r2SCAN+D3(BJ) gives monoclinic PdPt2NiS8 (C2/m) a Pt3NiS8–Pd3NiS8 mixing energy (R-3m endmembers as reference) of -0.26 meV/atom.